{"formula": "α-cristobalite SiO2(101) surface with 4.9 single silanol groups per nm²", "case": "band of the O-H stretch of weakly hydrogen-bonded OH bonded to Si (the lower in wavenumber of 2 such; one mode per cell) at the reacting site after the step O-SiMe3* + AlMe3 → O-AlMe2* + SiMe4 (earlier: SiMe3(NMe2) binds at O-H and loses NMe2 as HNMe2), A_cell = 1.6 nm²", "xc": "GGA-PBEsol", "remark": "such values missed their lab check in r2SCAN+rVV10; the product may have lower forms", "harmonic wavenumber [cm-1]": 3562}